Simulation summary

## CrCS (100) surface (space group #31), thickness t = 5.8 Å
PBEsol results
average nearest-neighbor distance ⟨d_NN⟩: 1.795 Å
shortest interatomic distance d_min: 1.703 Å

## ordered Hf0.5Ti0.5Si (100) surface (space group #31), thickness t = 3.7 Å
PBEsol results
average nearest-neighbor distance ⟨d_NN⟩: 2.515 Å
film thickness t from the outermost nuclear positions: 2.140 Å
shortest interatomic distance d_min: 2.419 Å

## nickelous oxide (NiO) (space group #225), (001) surface, thickness t = 12.6 Å
PBE results
remark: not the ground state
average nearest-neighbor distance ⟨d_NN⟩: 2.055 Å
film thickness t from the outermost nuclear positions: 10.53 Å
shortest interatomic distance d_min: 2.027 Å

## BNbO4 (110) surface (space group #141), thickness t = 6.6 Å
PBEsol results
average nearest-neighbor distance ⟨d_NN⟩: 1.573 Å
film thickness t from the outermost nuclear positions: 6.169 Å
shortest interatomic distance d_min: 1.467 Å